{"formula": "zinc-blende AlAs", "case": "-1% biaxial strain parallel to (001)", "xc": "HSE06@PBE", "calculated band gap [eV]": 2.0, "experiment": "unstrained AlAs (F-43m): band gap = 2.16 eV (298 K)"}
{"formula": "orthorhombic perovskite BaTiO₃", "case": "in the unit cell of PbTiO₃", "xc": "GW (G₀W₀@PBE)", "calculated band gap [eV]": 3.9, "experiment": "unstrained BaTiO3 (perovskite): band gap = 3.4 eV (thermal gap (electron-hole ionisation enthalpy), extrapolated to 0 K)"}
{"formula": "LuInO₃", "sg": "C2/m", "xc": "HSE03", "calculated band gap [eV]": 3.8}
{"formula": "Al₄PAs₃", "sg": "Amm2", "case": "+2.25% biaxial strain parallel to (001), zero out-of-plane strain", "xc": "hybrid DFT (HSE06)", "calculated band gap [eV]": 2.1}